Computed values

At the LC-ωPBE-D3(BJ)/SMD//B3LYP-D4 with no outer waters level, the aqueous conversion of [LaF4(H2O)3]⁻ (distorted pentagonal bipyramidal, singlet) to [LaF4(H2O)2]⁻ (octahedral, singlet) (balancing H2O in the liquid state) (remark: not checked against measurements) shows a standard Gibbs energy change at 25 °C of -10.5 kJ/mol.
According to LAK on r2SCAN geometries, an O atom (bonded to 1 In and 2 Ga; 3.67 Å from the defect) at an O vacancy (charge +2; the missing O was bonded to 1 In, 2 Ga and 1 Zn; nearest metals Ga at 2.3 Å, In at 2.4 Å, Ga at 2.5 Å, Ga at 2.8 Å and Zn at 2.9 Å) in a-InGaZnO$_{4}$ (remark: such values missed their lab check; a learned potential made the glass) has a quadrupole coupling C_Q of ¹⁷O of 5.59 MHz.
According to HSE06 on r2SCAN+rVV10 geometries, polar orthorhombic (Pca21) Hf0.5Zr0.5O2 with La on 6.25% of the cation sites, Ge on 3.12% of the cation sites and compensating vacancies on 1.56% of the O sites (stress-free, one quasi-random Zr15Hf14La2GeO63 cell) (remark: not checked against measurements) has a calculated band gap (counting any defect levels) of 4.90 eV.
According to r2SCAN+rVV10, one Ne atom in ZrO$_{2}$ (amorphous) (closest guest–host pair Ne···O at 2.28 Å, in one cell's bottleneck, bounded by a ring of 4 Zr plus 4 O and centred 0.75 Å from the nearest atom of the glass without the guest) (remark: a learned potential made the glass; bonds of the glass change) has a length of the hop over the barrier of 5.0 Å, a largest net move of an atom of the glass in the hop over the barrier of 3.1 Å, a barrier of that single hop from its shallower side (at coarser settings) of 1.33 eV and a barrier of that single hop from its deeper side (at coarser settings) of 2.50 eV.
At the DFT-LDA level, wz-ZnO ((0001)-oriented film, -2% biaxial strain) (remark: the same calculation in r2SCAN+rVV10 missed its lab check) shows an optical permittivity perpendicular to c of 5.04 and an optical permittivity along c of 5.21.
At the optB88-vdW//rev-vdW-DF2 level, the reaction of adsorbed Mo(NH)(OH) with adsorbed H to produce adsorbed Mo(NH) and H$_{2}$O on the Mo/N-terminated (001) surface of β-Mo$_{2}$N (remark: the same calculation in rev-vdW-DF2 missed its lab check; probably too high; only an estimate, as no saddle converged) shows an activation barrier from the separately adsorbed reactants of 2.73 eV.
At the HSE06 on r2SCAN geometries level, a Zn atom (bonded to 4 O; 3.88 Å from the defect) at interstitial H (charge -1; as H on metal; nearest metals Zn at 1.7 Å, Zn at 1.7 Å, In at 2.8 Å, Ga at 3.0 Å and Zn at 3.4 Å) in amorphous multicomponent oxide with In, Ga and Zn cations in a mole ratio of 1:1:4 (remark: such values missed their lab check; a learned potential made the glass; usually not the lowest form at this charge; the sign means little, as η is near 1) shows a quadrupole coupling C_Q of ⁶⁷Zn of 20.4 MHz.
At the LAK on r2SCAN geometries level, an O atom (bonded to 1 In, 1 Ga and 2 Zn; 2.86 Å from the defect) at an O vacancy holding one H (charge +1; as H on metal; the missing O was bonded to 3 Ga; nearest metals Ga at 1.9 Å, Ga at 2.3 Å, Ga at 2.3 Å, Zn at 2.5 Å and Ga at 3.4 Å) in amorphous multicomponent oxide with In, Ga and Zn cations in a mole ratio of 1:2:1 (remark: such values missed their lab check; a learned potential made the glass) shows a quadrupole coupling C_Q of ¹⁷O of -3.49 MHz.
At the r2SCAN ΔSCF on r2SCAN+rVV10 geometries level, a C atom (in C10H29N4Ta; bonded to N and 3 C) of reacted Ta(NtBu)(NMe2)3 (turned into C10H29N4Ta (with H2 from the slab, on O)) on α-cristobalite SiO$_{2}$(101) with 4.9 Q³ silanols/nm² (areal coverage of 0.61 per square nanometer) (remark: not checked against measurements; other products may be lower) shows a core-level C 1s binding-energy shift (relative to C bonded to N and 3 C in gaseous Ta(NtBu)(NMe2)3) of 0.77 eV, an initial-state part of the C 1s shift (relative to C bonded to N and 3 C in gaseous Ta(NtBu)(NMe2)3) of 1.25 eV and a final-state (screening) part of the C 1s shift (relative to C bonded to N and 3 C in gaseous Ta(NtBu)(NMe2)3) of -0.48 eV.
At the optB88-vdW//rev-vdW-DF2 level, the reaction CHCHCCHCH* → CHCHCCH* + CH* on Cu(111) (remark: not checked against measurements) shows a reaction energy (each species adsorbed separately) of 1.55 eV.
According to r2SCAN meta-GGA, Co on Si's site in TaSi2 (P6222) (remark: not checked against measurements) has a solution energy (against bulk Co and bulk Si) of 1.00 eV.
At the ωB97M-V without VV10//ωB97X-D3(BJ) level, gaseous AlH(NiPr2) (name: (diisopropylamido)hydridoaluminium) (remark: not checked against measurements) shows a mean static electronic polarizability of 18.1 Å³.